First-principles data

In experiments on NaH (Fm-3m), the density is 1.36 g/cm³ (298 K) and the cohesive energy is 1.98 eV per atom. Within r²SCAN, NaH in Fm-3m is found to have a ρ_calc of 1.45 g/cc and a cohesive energy per atom of 1.99 eV atom⁻¹. Li2Mg3Si2 in R3m was studied in r2SCAN+rVV10, where its ρ_calc equals 1.86 g/cc, its energy relative to the most stable decomposition products equals 6 meV atom⁻¹ and its cohesive energy per atom equals 2.85 eV atom⁻¹. Within r²SCAN, TiSi2O6 in C2 is found to have a ρ_calc of 2.59 g/cc, an energy relative to the most stable decomposition products of 52 meV atom⁻¹ and a cohesive energy per atom of 6.50 eV atom⁻¹. The (211) face of Th4Ru7Sb6 (thorium ruthenium antimonide) in Im-3m was studied in r2SCAN+rVV10, where its work function φ equals 3.78 eV. Within an optimally tuned hybrid (PBE-based), chalcopyrite AgGaSe2 is found to have a tuned amount of Fock exchange in the short range of 30.9 % and a position variance ⟨r²⟩ − ⟨r⟩² of the tuning Wannier function of 2.45 Å². intermetallic Zr2VAl3 in R-3m was studied in GGA-PBEsol, where its largest atom-resolved magnetic moment equals 1.20 Bohr magnetons, its magnetisation μ0M equals 0.00 T, its absolute value of the spin polarization at EF equals 0.00 % and its energy of the lowest non-ferromagnetic order relative to the ferromagnetic state equals -49 meV per magnetic atom. Within r2SCAN+rVV10, CuGeAsSe in R3m is found to have a volume of 21.5 Å³/atom. Bi2ZnO5 in Pbca (start: r²SCAN) was studied in G0W0 from r2SCAN, where its lowest direct r2SCAN+G0W0 bandgap equals 1.60 eV and its lowest direct bandgap relative to the fundamental bandgap (one-shot GW from r2SCAN) equals 0.00 eV.